Calculated properties

Calculations on the aqueous [Au(OH)2(H2O)2]⁺ ion (square planar, singlet) with B3LYP-D4/C-PCM with 12 explicit outer waters yield an average Au–O distance to the hydroxo ligands of 1.970 Å, an average Au–Ow bond distance of 2.048 Å, a mean H-bond count with outer waters (solute as donor) of 6 and a mean number of H-bonds accepted by the solute from the outer waters of 3.7.